Calculated properties

We ran r²SCAN on r²SCAN+rVV10 geometries on a C atom (in a molecule with no bond to the surface; bonded to 3 H and C; one of 3 alike) of intact adsorbed AsEt3 on α-cristobalite SiO2(101) with 4.9 single silanols per nm² (coverage 0.61 per nm²) and found that its Bader charge of C (ground state) is 0.02 e, its Bader charge of C (with the core hole, counting its charge) is -1.09 e, its adsorbate's gain of Bader electrons with the core hole (which overstates the charge transfer) is 0.06 and its range of the initial-state C 1s shifts over the like atoms (highest less lowest) is 0.09 eV.